formula; case; method; remark; Fermi level at the 0/-1 charge-state crossover, relative to the monolayer WS2 VBM [eV]; ε(0/-1) below the CBM of monolayer WS2 [eV]; thermodynamic transition level ε(0/-1) relative to the valence band maximum of amorphous HfO2 [eV]; E_CBM(a-HfO2) − ε(0/-1) [eV]
H at an interstitial site near the interface between the WS2 monolayer and its amorphous HfO2 overlayer; 0.4 Å on the monolayer WS2 side of interface 1, bonded to 1 oxygen at charge +1 but to 1 hafnium at charge -1; HSE06+D3(BJ); "one site in one model; a metastable level; its depth differs with its charge; this method missed its lab check"; 0.54; 1.53; 1.79; 3.76